Calculated properties

DD-RSH-CAM run on Zn4SeS3 in P-43m, chromium dopant on a zinc site (Cr_Zn), atomically ordered alloy finished: distance from the Cr atom to its nearest neighbour, S (charge +1) = 2.30 Å, displacement of the Cr atom from the lattice site (charge +1) = 0.15 Å, distance from the Cr atom to its nearest neighbour, S (charge 0) = 2.40 Å, displacement of the Cr atom from the lattice site (charge 0) = 0.11 Å, distance from the Cr atom to its nearest neighbour, S (charge -1) = 2.43 Å, displacement of the Cr atom from the lattice site (charge -1) = 0.21 Å